First-principles data

4H-carborundum [#186], C–Al defect pair (Cᵢ–Al_Si), 4H polytype, charge 0, spin 1/2, on the quasi-cubic site of Si, about Cs symmetry, nucleus: C with 1 C at 1.28 Å, 2 Si at 1.80 to 1.98 Å and 1 Al at 2.17 Å, part of the defect and with the most spin, mean of 2 alike by r2SCAN on HSE06 geometries (remark: in a test radical the isotropic part was over 25% off the all-electron value) => ¹³C isotropic hyperfine parameter a_iso 100 MHz, dipolar part of the ¹³C hyperfine interaction, (A∥ − A_iso)/2 28.7 MHz
carbon (C) [#227], H–vacancy defect pair (Hᵢ–V_C), charge 0, spin 3/2, about C3v symmetry, nucleus: C with 4 C at 1.54 Å, 2.52 Å from the atom with the most spin, mean of 3 alike, the lower in isotropic coupling's size of 2 such by r2SCAN on HSE06 geometries (remark: a state with opposed spins is lower; not HSE06's ground state; in a test radical the isotropic part was over 25% off the all-electron value) => ¹³C isotropic hyperfine parameter a_iso 4.41 MHz, dipolar part of the ¹³C hyperfine interaction, (A∥ − A_iso)/2 -0.39 MHz
diamond cubic elemental silicon, C–Pt defect pair (Cᵢ–Pt_Si), charge +1, spin 1/2, about Cs symmetry, nucleus: C with 3 Si at 1.81 to 1.84 Å, part of the defect and with the most spin by PBEsol on HSE06 geometries => ¹³C isotropic hyperfine parameter a_iso 34.8 MHz, dipolar part of the ¹³C hyperfine interaction, (A∥ − A_iso)/2 36.0 MHz, spin-up minus spin-down electron count in the atom's Voronoi cell 0.417 electrons
m-hafnium(IV) oxide, vacancy–C defect pair (VO–CO), charge +1, spin 1/2, on the O site with 4 Hf at a mean 2.20 Å and the O site with 3 Hf at a mean 2.08 Å, about C1 symmetry, nucleus: C with 4 Hf at 2.12 to 2.37 Å, part of the defect and with the most spin by PBEsol on HSE06 geometries (remark: this charge is never the stable one) => ¹³C isotropic hyperfine parameter a_iso 33.0 MHz, dipolar part of the ¹³C hyperfine interaction, (A∥ − A_iso)/2 52.3 MHz, spin-up minus spin-down electron count in the atom's Voronoi cell 0.625 electrons
monoclinic ZrO2 [P21/c], interstitial C, charge +3, spin 1/2, about C1 symmetry, nucleus: C with 3 O at 1.35 to 1.39 Å and 3 Zr at 2.65 to 2.76 Å, part of the defect and with the most spin by r2SCAN on HSE06 geometries (remark: this charge is never the stable one; in a test radical the isotropic part was over 25% off the all-electron value) => ¹³C isotropic hyperfine parameter a_iso 483 MHz, dipolar part of the ¹³C hyperfine interaction, (A∥ − A_iso)/2 63.5 MHz
MgO [Fm-3m], C on O's site, charge -1, spin 1/2, about D3d symmetry, nucleus: C with 6 Mg at 2.11 Å, part of the defect and with the most spin by PBEsol on HSE06 geometries => ¹³C isotropic hyperfine parameter a_iso 23.2 MHz, dipolar part of the ¹³C hyperfine interaction, (A∥ − A_iso)/2 57.9 MHz, spin-up minus spin-down electron count in the atom's Voronoi cell 0.667 electrons
β-trisilicon tetranitride [#176], C–C defect pair (CSi–CSi), charge -1, spin 1/2, about C1 symmetry, nucleus: C with 3 N at 1.45 to 1.47 Å, part of the defect and with the most spin by PBEsol on HSE06 geometries (remark: this charge is never the stable one) => ¹³C isotropic hyperfine parameter a_iso 196 MHz, dipolar part of the ¹³C hyperfine interaction, (A∥ − A_iso)/2 63.5 MHz, spin-up minus spin-down electron count in the atom's Voronoi cell 0.560 electrons